Calculated properties

With transition-state theory on optB88-vdW//r2SCAN+rVV10, we obtain for tricarbonyl(trimethylenemethane)ruthenium adsorbed on a full inhibitor layer of (dimethylamino)dimethyl(3,3,3-trifluoropropyl)silane (bound by SiMe2(C2H4CF3)(NMe2) + H* → SiC5H10F3* + C2H7N; 2.1 per nm²) on a-SiO$_{2}$ with an OH site density of 4.1 sites/nm² (1.45 nm² periodic slab, gas held at 10 Pa) (remark: not checked against measurements; one patch of a glass that a learned potential made; the slab has a lower form; with estimated vibrations) a log10(equilibrium coverage) of the molecularly adsorbed species at 250 °C, as a fraction of sites and with reactions neglected of -6.4.
With transition-state theory on HSE06-D3(BJ)//r2SCAN+rVV10, we obtain for tricarbonyl(trimethylenemethane)ruthenium adsorbed on a full inhibitor layer of aniline (bound by aniline → aniline*; 3.3 per nm²), less one molecule per cell, on amorphous HfO$_{2}$ bearing 6.7 fluorine atoms per square nanometer (1.19 nm² periodic slab, gas held at 10 Pa) (remark: not checked against measurements; one patch of a glass that a learned potential made; the slab has a lower form; with estimated vibrations) a log10(equilibrium coverage) of the molecularly adsorbed species at 250 °C, as a fraction of sites and with reactions neglected of -6.9.
With transition-state theory on rev-vdW-DF2//r2SCAN+rVV10, we obtain for H2O adsorbed on a full inhibitor layer of acetylacetone (enol) (bound by Hacac + OH* → C5H7O2* + H2O; 2.5 per nm²) on disordered RuO$_{2}$ on Ru(0001) with an OH density of 3.8 nm⁻² (ruthenium native-oxide model) (1.57 nm² periodic slab, gas held at 10 Pa) (remark: r2SCAN+rVV10 missed its lab check on layers' densities and losses; its electronic state is in doubt; one patch of a glass that a learned potential made) a log10(equilibrium coverage) of the molecularly adsorbed species at 250 °C, as a fraction of sites and with reactions neglected of -3.6.
Calculations on bis(ethylcyclopentadienyl)ruthenium adsorbed on a full inhibitor layer of benzoic acid (bound by PhCOOH → C7H5O2* + ½ H2; 1.9 per nm²) on bare Ru(0001) (1.57 nm² cell, gas at 10 Pa) with transition-state theory on rev-vdW-DF2//r2SCAN+rVV10 (remark: not checked against measurements; with estimated vibrations) yield a log10(equilibrium coverage) of the molecularly adsorbed species at 250 °C, as a fraction of sites and with reactions neglected of -7.1.
With transition-state theory on r2SCAN+rVV10, we obtain for tricarbonyl(trimethylenemethane)ruthenium adsorbed on hydrogen-terminated 4H-SiC(0001) surface with one H bonded to each topmost Si (0.98 nm² periodic slab, gas held at 10 Pa) (remark: not checked against measurements; on the hexagonally stacked one of this polytype's two terraces) a log10(equilibrium coverage) of the molecularly adsorbed species at 250 °C, as a fraction of sites and with reactions neglected of -10.4.
With transition-state theory on rev-vdW-DF2//r2SCAN+rVV10, we obtain for MoO2Cl2 adsorbed on a full inhibitor layer of butanethiol (bound by BuSH → C4H9S* + ½ H2; 5.7 per nm²) on Ir (111), bare (1.59 nm² periodic slab, gas held at 10 Pa) (remark: not checked against measurements; with estimated vibrations) a log10(equilibrium coverage) of the molecularly adsorbed species at 400 °C, as a fraction of sites and with reactions neglected of -9.6.
Calculations on H2 adsorbed on a full inhibitor layer of 3-hexyne (bound by hexyne + H* → C6H11*; 2.7 per nm²) on a-WO$_{3}$ with 4.1 OH/nm² (W native oxide model) (1.46 nm² periodic slab, gas held at 10 Pa) with transition-state theory on optB88-vdW//r2SCAN+rVV10 (remark: r2SCAN+rVV10 missed its lab check on layers' densities and losses; one patch of a glass that a learned potential made) yield a log10(equilibrium coverage) of the molecularly adsorbed species at 250 °C, as a fraction of sites and with reactions neglected of -8.3.
With transition-state theory on HSE06-D3(BJ)//r2SCAN+rVV10, we obtain for Si3H8 adsorbed on hydrogen-terminated silicon (110) surface with one H atom on each topmost Si (1.25 nm² periodic slab, gas held at 10 Pa) (remark: not checked against measurements) a log10(equilibrium coverage) of the molecularly adsorbed species at 250 °C, as a fraction of sites and with reactions neglected of -8.1.
Calculations on dicarbonyl(cyclopentadienyl)cobalt adsorbed on a full inhibitor layer of (dimethylamino)trimethylsilane (bound by SiMe3(NMe2) → SiC5H14N* + ½ H2; 2.0 per nm²), less one molecule per cell, on Co (0001), bare (1.47 nm² periodic slab, gas held at 10 Pa) with transition-state theory on rev-vdW-DF2//r2SCAN+rVV10 (remark: not checked against measurements; with estimated vibrations) yield a log10(equilibrium coverage) of the molecularly adsorbed species at 250 °C, as a fraction of sites and with reactions neglected of 0.0.
With transition-state theory on r2SCAN+rVV10, we obtain for tris(tert-butoxy)(hydroxy)silane adsorbed on a full inhibitor layer of aniline (bound by aniline → C6H6N* + ½ H2; 2.6 per nm²) on Mo (110), bare (1.54 nm² periodic slab, gas held at 10 Pa) (remark: not checked against measurements; with estimated vibrations) a log10(equilibrium coverage) of the molecularly adsorbed species at 250 °C, as a fraction of sites and with reactions neglected of -6.9.
With transition-state theory on rev-vdW-DF2//r2SCAN+rVV10, we obtain for tetrakis(dimethylamido)hafnium adsorbed on a full inhibitor layer of benzoic acid (bound by PhCOOH + NH2* → C7H5O2* + NH3; 4.3 per nm²) on amorphous Si3N4 with 4.3 NH2 and 4.3 NH per nm² (1.16 nm² cell, gas at 10 Pa) (remark: not checked against measurements; one patch of a glass that a learned potential made; the slab has a lower form; with estimated vibrations) a log10(equilibrium coverage) of the molecularly adsorbed species at 250 °C, as a fraction of sites and with reactions neglected of -9.7.
Calculations on tricarbonyl(trimethylenemethane)ruthenium adsorbed on a full inhibitor layer of bis(dimethylamino)dimethylsilane (bound by SiMe2(NMe2)2 + H* → SiC4H12N* + C2H7N; 2.0 per nm²) on amorphous MoO$_{3}$ with 4.1 × 10¹⁴ OH/cm² (model of Mo native oxide) (1.46 nm² periodic slab, gas held at 10 Pa) with transition-state theory on optB88-vdW//r2SCAN+rVV10 (remark: not checked against measurements; one patch of a glass that a learned potential made; with estimated vibrations) yield a log10(equilibrium coverage) of the molecularly adsorbed species at 250 °C, as a fraction of sites and with reactions neglected of -7.2.
Calculations on methoxo(methyl)bis(methylcyclopentadienyl)hafnium adsorbed on a full inhibitor layer of aniline (bound by aniline → C6H6N* + ½ H2; 2.7 per nm²), less one molecule per cell, on bare W(110) (1.48 nm² cell, gas at 10 Pa) with transition-state theory on rev-vdW-DF2//r2SCAN+rVV10 (remark: not checked against measurements; with estimated vibrations) yield a log10(equilibrium coverage) of the molecularly adsorbed species at 250 °C, as a fraction of sites and with reactions neglected of -6.0.
With transition-state theory on optB88-vdW//r2SCAN+rVV10, we obtain for bis(cyclopentadienyl)dimethylhafnium adsorbed on a full inhibitor layer of pyridine (bound by pyridine → C5H4N* + ½ H2; 4.7 per nm²) on Cu (111), bare (1.48 nm² periodic slab, gas held at 10 Pa) (remark: not checked against measurements; with estimated vibrations) a log10(equilibrium coverage) of the molecularly adsorbed species at 250 °C, as a fraction of sites and with reactions neglected of -7.4.
With transition-state theory on r2SCAN+rVV10, we obtain for MoCl5 adsorbed on θ-TaN(0001) surface with NH at full coverage in place of the next N layer (0.89 nm² periodic slab, gas held at 10 Pa) (remark: not checked against measurements; crowded by its periodic images; includes a change of the surface's moments; the adsorbed molecule is an ion) a log10(equilibrium coverage) of the molecularly adsorbed species at 250 °C, as a fraction of sites and with reactions neglected of 0.0.
With transition-state theory on rev-vdW-DF2//r2SCAN+rVV10, we obtain for MoO2Cl2 adsorbed on a full inhibitor layer of butylphosphonic acid (bound by BuPO3H2 → PC4H10O3* + ½ H2; 4.8 per nm²), less one molecule per cell, on Pt (111), bare (1.67 nm² periodic slab, gas held at 10 Pa) (remark: not checked against measurements; the reference layer relaxed to a lower form; with estimated vibrations) a log10(equilibrium coverage) of the molecularly adsorbed species at 400 °C, as a fraction of sites and with reactions neglected of -2.9.
Calculations on MoCl5 adsorbed on a full inhibitor layer of (dimethylamino)trimethylsilane (bound by SiMe3(NMe2) → SiC5H14N* + ½ H2; 2.0 per nm²), less one molecule per cell, on bare Rh(111) (0.99 nm² cell, gas at 10 Pa) with transition-state theory on r2SCAN+rVV10 (remark: not checked against measurements; r2SCAN+rVV10's magnetism here may be an artefact; with estimated vibrations) yield a log10(equilibrium coverage) of the molecularly adsorbed species at 400 °C, as a fraction of sites and with reactions neglected of 0.0.
Calculations on RuO4 adsorbed on a full inhibitor layer of hexanethiol (bound by HexSH → C6H13S* + ½ H2; 5.6 per nm²) on bare TiN(100) surface (1.78 nm² periodic slab, gas held at 10 Pa) with transition-state theory on r2SCAN+rVV10 (remark: not checked against measurements; with estimated vibrations) yield a log10(equilibrium coverage) of the molecularly adsorbed species at 250 °C, as a fraction of sites and with reactions neglected of -6.8.
Calculations on bis(cyclopentadienyl)ruthenium adsorbed on bare TiC(100) surface (1.21 nm² periodic slab, gas held at 10 Pa) with transition-state theory on optB88-vdW//r2SCAN+rVV10 (remark: not checked against measurements) yield a log10(equilibrium coverage) of the molecularly adsorbed species at 250 °C, as a fraction of sites and with reactions neglected of -6.1.
Calculations on H2 adsorbed on amorphous TiO2 with 4.1 OH per nm², carrying the product of O-H* + Mo(PhEt)2 → O-Mo(PhEt)(PhEt·H)* (1.46 nm² cell, gas at 10 Pa) with transition-state theory on rev-vdW-DF2//r2SCAN+rVV10 (remark: not checked against measurements; one patch of a glass that a learned potential made; the precursor's own reaction is doubtful) yield a log10(equilibrium coverage) of the molecularly adsorbed species at 250 °C, as a fraction of sites and with reactions neglected of -7.0.